Calculated properties

gaseous O3, name: ozone
functional: G0W0@ωB97X-D3(BJ)//ωB97X-D3(BJ)
remark: spin-contaminated
ionization energy of occupied level 1, counted from the highest, degenerate levels grouped: 13.0 eV
ionization energy of occupied level 2, counted from the highest, degenerate levels grouped: 13.4 eV
ionization energy of occupied level 3, counted from the highest, degenerate levels grouped: 13.8 eV
ionization energy of occupied level 4, counted from the highest, degenerate levels grouped: 19.7 eV
ionization energy of occupied level 5, counted from the highest, degenerate levels grouped: 19.9 eV

O₂–TiSi₂(131) adsorption system (Strukturbericht C54 substrate, Si/Ti termination, Miller indices in the a < b < c setting)
functional: optB88-vdW//rev-vdW-DF2
remark: the same calculation in rev-vdW-DF2 missed its lab check on binding energies; some starts fell apart, so it may be short-lived
ΔG of adsorption at 200 °C and a pressure of 10 Pa, harmonic adsorbate model: -2.06 eV
ΔG of adsorption at 300 °C and a pressure of 10 Pa, harmonic adsorbate model: -1.82 eV
ΔG of adsorption at 400 °C and a pressure of 10 Pa, harmonic adsorbate model: -1.57 eV

VN (vanadium nitride) in #187, Fe interstitial
functional: PBEsol on r²SCAN geometries
remark: not checked against measurements
heat of solution of Fe from bulk iron: 7.50 eV

amorphous SiO₂ surface carrying 4.1 × 10¹⁴ OH/cm², band of the torsion of OH bonded to Si (one mode per cell) at the reacting site before the step O-H* + O-Ru(EtCp)* → (O)2Ru* + EtCpH (earlier: Ru(EtCp)(dmpd) binds at O-H and loses dmpd as Hdmpd; dmpd = 2,4-dimethylpentadienyl), lateral cell size 1.5 nm²
functional: PBEsol
remark: such values missed their lab check in r2SCAN+rVV10; one small patch, and a learned potential made the glass
band position (harmonic approximation): 970 1/cm